Simulation summary

r²SCAN+U+rVV10 predicts that MnCaK2I6 (R-3) has an electron density-of-states effective mass of 3.4 m₀, a 300 K effective density of conduction-band states N_C of 1.6e+20 cm^-3, a CB1–CB2 separation within the CBM spin channel of 0.01 eV, an effective mass of holes of 2.5 m₀, a hole DOS mass m_dh of 7.6 m₀ and a valence band effective density of states N_v at 300 K of 5.2e+20 cm^-3.
r²SCAN predicts that CaAs2O6 (P63/mcm) has a splitting of the top two valence bands of 0.01 eV.